Computed values

B2GP-PLYP-D3(BJ)//ωB97X-D3(BJ) predicts that gaseous MoO(OMe)2⁻ (doublet, anion of: dimethoxooxomolybdenum) has a quartet–doublet electronic energy gap (EQ − ED) of 0.43 eV.
HSE06 hybrid DFT gives fluorine substituting for oxygen in amorphous Ga₂O₃ (remark: a learned potential made the glass; not checked against measurements) a standard deviation of the (+1/-1) charge transition level over sites of 0.21 eV.
G0W0@r2SCAN + r2SCAN relaxation energies gives Re incorporated on the Hf sublattice (Re_Hf) in ferroelectric orthorhombic HfO₂ (remark: spin-orbit coupling matters here, and is left out; less sure for a partly filled d or f shell; the host's gap may be too narrow; not converged with the cell's size; not checked against measurements) a (3+/2+) charge transition level above the VBM of 1.53 eV.
transition-state theory with Eckart tunneling on ωB97M-V//ωB97X-D3(BJ) predicts that the gas-phase reaction Hf(CH3)2Cp2 + SiH(OSiH3)3 → Hf(Si(OSiH3)3)(CH3)2Cp + CpH (second reactant: a molecular model of a hydride; surface modeled: silica) (remark: not checked against measurements) has a log10 of the fraction of collisions leading to reaction at 100 °C (high-pressure limit) of -41.4, a log10 of the fraction of collisions leading to reaction at 200 °C (high-pressure limit) of -34.4, a log10 of the fraction of collisions leading to reaction at 300 °C (high-pressure limit) of -29.9 and a log10 of the fraction of collisions leading to reaction at 400 °C (high-pressure limit) of -26.6.
B3LYP-D4/C-PCM gives the third transition state for cleavage of the Ga–O bond in the Ga₂O₃ cluster model Ga(OH)₂(H₂O)-OGa(OH)₂(H₂O) by HF₂⁻ in aqueous solution (3 further explicit waters, etchant at 1 mol/L, a path on which the metal first binds the new group; at this point: Ga-O breaks) a Ga–O_LG distance (LG: leaving group) of 2.704 Å and an abs(ν_imag) of 86 1/cm.
rev-vdW-DF2 predicts that NH3 adsorbed on Ru(0001) precovered with 1.3 dmbd per nm² (1.59 nm² cell, dmbd: 2,3-dimethylbutadiene) has a net adsorbate charge (Bader partitioning of the electron density) of 0.11 e, a change in surface work function after adsorption of -0.31 eV and an ω_max of the adsorbate (harmonic) of 3425 1/cm.
rev-vdW-DF2 predicts that BI* → B* + I* on Mo(110) (remark: not checked against measurements) has a ΔE of reaction with adsorbates at infinite separation of -0.98 eV.
rev-vdW-DF2 gives pseudomorphic Co on monolayer h-BN (remark: the same calculation in r2SCAN+rVV10 missed its lab check on wetting) a wetting energy per atom for monolayer 1 (relative to unstrained bulk metal, negative if wetting is favorable) of 1.63 eV, a ΔEf (ML 2) per atom vs. unstrained bulk metal of -0.29 eV, a ΔEf (ML 3) per atom vs. unstrained bulk metal of 0.05 eV, a change in surface free energy from the first ML at 0 K, with the metal chemical potential set to the bulk metal of 4.78 J m-2 and a monolayer binding energy per adatom, relative to atoms in vacuum, for the first ML (> 0 if bound) of 3.54 eV.
HSE06 hybrid DFT gives Ga incorporated on the Zn sublattice (Ga_Zn) in ZnO (q = +1) a nearest-neighbor Ga–O distance (4 O atoms) of 1.87 Å and a Ga–O bond-stretching force constant (4 nearest O neighbours) of 10.2 eV/Å².
HSE06-D3(BJ)//r2SCAN+rVV10 predicts that the etch step (*Si)2(*SiI)SiI + I(g) → (*Si)2SiI2 + *SiI• (I• breaking the Si-Si dimer bond) on mono-I-terminated Si(100)-(2×1) (one I bonded to each dimer atom) (A = 1.18 nm² per surface cell) (remark: this method missed its lab check on barriers; a higher saddle may lie on the way; includes the strain of a crowded layer; semilocal DFT tends to lower or remove radicals' barriers; the saddle may be that of another motion) has a barrier height measured from the adsorbed state of 1.29 eV.
TASK on r2SCAN+rVV10 geometries predicts that a wurtzite AlN(0001) capacitor with short-circuited Ir(111) electrodes (8 cation layers, fcc iridium pseudomorphic to the film, single ferroelectric domain, abrupt junctions) (remark: not checked against measurements) has a normal component of the electric field within the film (negative if directed against the polarisation) of 1.2 MV/cm.
r2SCAN meta-GGA gives an In atom (bonded to 5 O; 3.28 Å from the defect) at an O vacancy holding two H (charge +2; as one H on metal and a hydroxyl; the missing O was bonded to 3 In and 1 Zn; nearest metals In at 2.1 Å, In at 2.1 Å, In at 2.6 Å, Zn at 2.7 Å and Ga at 3.2 Å) in a-InGaZnO₄ (cooling rate 3 K/ps) (remark: such values missed their lab check, which had only other elements; a learned potential made the glass) a ¹¹⁵In NQCC (C_Q) of -130 MHz and a ηQ of 0.35.
CCSD(T)//ωB97X-D3(BJ) gives gaseous SiF(OEt) (name: ethoxofluorosilicon) (remark: not checked against measurements) an ionization energy without geometry relaxation of 10.07 eV and an adiabatic IE of 9.39 eV.
DD-PBE0 predicts that an O vacancy binding two H atoms in amorphous In-Ga-Zn-O (In:Ga:Zn = 2:1:1) (average over sites) (remark: a learned potential made the glass; not checked against measurements) has a lowest barrier for a single H hop between metal atoms, charge state 0 of 0.55 eV and a metal-to-oxygen transfer barrier for one of two metal-bound H (lowest single hop, giving M–H and OH, charge state 0) of 1.03 eV.
r2SCAN+rVV10 predicts that a C atom (in C4H8O; bonded to 2 H and 2 C; one of 2 alike) of reacted butanal (inserted into a surface Si-O bond) on amorphous SiO₂ bearing 4.1 fluorine atoms per square nanometer (at a coverage of 0.69/nm²) (remark: one small patch, and a learned potential made the glass; the surface is metastable, as it has a lower form; other products may be lower) has a C–H bond length of 1.09 Å, a smallest bond length d(C–C) of 1.51 Å, a longest C–C bond length of 1.52 Å and a vertical distance above the highest heavy atom of the adsorbate-free surface of 0.2 Å.
GGA-PBEsol predicts that Ga/Ta co-substituted Pca2₁ ZrO₂ (Ga on 12.5% of cation sites, Ta on 12.5% of cation sites) (no applied stress, random alloy modelled by one Zr₂₄Ga₄Ta₄O₆₄ SQS, single-domain, axis convention: 1 the longest axis, 3 parallel to P on the fluorite-referenced branch) (remark: not checked against measurements; linear only in small strains) has a piezoelectric charge constant d31 of -12.7 pm/V, a piezoelectric charge constant d32 of -5.0 pm/V, a piezoelectric charge constant d15 of -9.0 pm/V and a piezoelectric charge constant d24 of 14.5 pm/V.
r2SCAN meta-GGA predicts that the Σ3 (554̄)/(1̄1̄8) [11̄0] asymmetric tilt GB in bcc W (remark: not checked against measurements) has a work of separation of 6.54 J m-2.
r2SCAN meta-GGA predicts that Al-terminated C2/m CuAl(001) under a thin melt-quenched Al2O3 layer (layer of 51 atoms per nm², mean of 2 samples, cut with its top layer 0.22 Å above the next (Al) layer, termination variant 1, 146 Å² surface cell, cell with β = 125°) (remark: not checked against measurements; a learned potential made the layer; the bare face reconstructs in this cell) has a fraction of reflected electrons with conserved in-plane wavevector of 0.37 and an electron band-switching probability on reflection of 0.57.
ωB97M-V//ωB97X-D3(BJ) gives the gas-phase dissociation Rh(hfac)(CO) → Rh(CO) + hfac (hfac: hexafluoroacetylacetonato) (remark: not checked against measurements) a bond strength (BDE, 0 K) of 3.58 eV.
rev-vdW-DF2 gives the reaction CH4* → CH3* + H* on Si-terminated ZrSi2(021) (axes c < a < b) (remark: not checked against measurements) a ΔE of reaction with adsorbates at infinite separation of -0.79 eV.
DFT-LDA predicts that polar orthorhombic (Pca21) HfO2 with Fe on 12.5% of the cation sites and compensating vacancies on 3.12% of the O sites (stress-free, one quasi-random Hf28Fe4O62 cell, uniform polarization reversal through the tetragonal structure) (remark: not checked against measurements) has a transition-state energy for polarization switching, relative to the initial polar state of 81.9 meV per formula unit, an energy difference between the reversed and initial states at fixed dopant positions of 64.0 meV per formula unit and a half of the polarisation reversal 2P_s along the c-axis of 46.8 μC cm⁻².
harmonic transition-state theory on RPBE//rev-vdW-DF2 predicts that the elementary step CH₃CHC* → CH₂CHC* + H* on the Si-terminated (011) surface of PtSi (axes b < a < c) (remark: the surface itself rearranges) has a log₁₀ of the forward rate constant kf (s⁻¹) at 200 °C of -0.3, a log₁₀ of the forward rate constant kf (s⁻¹) at 300 °C of 1.9 and a log₁₀ of the forward rate constant kf (s⁻¹) at 400 °C of 3.4.
RPBE + Boltzmann transport gives MAX-phase Ti₂AlN (remark: the same calculation in r2SCAN missed its lab check) a ρa(673 K), phonon-limited of 48.2 μΩ cm, a phonon-limited electrical resistivity along c at 673 K of 67.8 μΩ cm and a direction-averaged phonon-limited resistivity at 673 K of 53.3 μΩ cm.
RPBE//rev-vdW-DF2 gives the surface reaction Ir(CH₂CHCH₂)₃(ads) + O(ads) → Ir(CH₂CHCH₂)₂(CH₂CCH₂)(ads) + OH(ads) on Ir(211) (remark: a much lower path may exist) an activation energy relative to the separately adsorbed reactants of 2.88 eV.
r2SCAN+rVV10 predicts that the reaction H2(g) + CH3* → H* + CH4(g) (exchange with a surface group; the molecule's H atom bonds to the surface group's C atom, and the rest of the molecule stays on the surface) at a surface Ga atom on otherwise clean GaAs(001)-c(4×4)α (a neighbouring As bears H, the dimer is the middle one of its block, 1.28 nm² cell) has a d(H–C) at the TS (bond formed) of 1.47 Å, a TS bond length of the H–H bond that is cleaved of 1.12 Å, a d(Ga–C) at the TS (bond cleaved) of 2.19 Å and a lower bound on the imaginary vibrational wavenumber of the transition state of 1519 1/cm.
r2SCAN + harmonic transition-state theory gives a-La₂O₃/a-SiO₂ interface with a nearby oxygen vacancy (0.3 Å into the amorphous SiO2 from interface 1, total charge +1, reaction: H in the O vacancy → the vacancy + H on a nearby anion) (remark: one path at one site in one model; only H's modes are counted; no tunnelling; not checked against measurements) a kH/kD for the forward reaction at 125 °C of 2.3 and a kH/kD for the forward reaction at 400 °C of 1.8.
RPBE//rev-vdW-DF2 predicts that the reaction Mo((CH3)3CN)2N* → Mo((CH3)3CN)N* + (CH3)3CN* on Mo/N-terminated β-Mo2N(001) (remark: the program warned about an electronic state; the saddle has no imaginary mode on a rigid slab) has an activation energy from the adsorbed reactant of 1.19 eV.
B3LYP-D4/C-PCM predicts that the intermediate in the aqueous cleavage of the Si-O bond of Si(OSiH3)(CH3)2-OSiH3 (a cluster model of a low-k organosilicate) by acid hydrolysis with H3O⁺ (3 further explicit waters, etchant at 1 mol/L, associative path; at this point: adduct) has a Si–O_LG distance (LG: leaving group) of 2.131 Å.
ωB97M-V//ωB97X-D3(BJ) gives F⁺ fragment ion production via e⁻ + SiHF → SiH + F⁺ + 2e⁻ in the gas phase (remark: not checked against measurements) a thermochemical onset at 0 K of 23.65 eV.
r2SCAN meta-GGA predicts that substitutional Os on the Rh site at the (111) intrinsic stacking fault in Rh (space group Fm3̄m, No. 225) has a net atomic charge of Os from Bader analysis, site nearest the fault plane of 0.17 e, a d_min(Os–X) at the site nearest the fault plane, X = any neighboring atom of 2.665 Å, a Bader charge on Os in the bulk-like region far from the fault of 0.18 e, a shortest interatomic distance to Os at a site far from the fault of 2.668 Å and a defect relaxation volume away from the fault, in the bulk-like region of 0.2 Å^3.
RPBE//r2SCAN+rVV10 predicts that the etch step *ReF5 + *F → ReF6(g) (the Re is an adatom, and takes F from the terrace) on Re(0001) with 1.0 F per nm² on its terrace (1.05 nm² cell) (remark: not checked against measurements; a higher saddle may lie on the way; the open-shell product is less sure) has an Ea,overall (largest rise from any state to a later one, incl. desorption) of 1.46 eV.
ωB97M-V/C-PCM//B3LYP-D4 with no outer waters predicts that the aqueous equilibrium [Ti(OH)4(H2O)2] + CH2O2 ⇌ [TiO(CHO2)(OH)(H2O)3] + H2O (ligand, in any protonation state: formate) (remark: not checked against measurements, and ωB97M-V/SMD's mean absolute error on binding constants is 8.1 log units) has a log K at 25 °C of 1.7.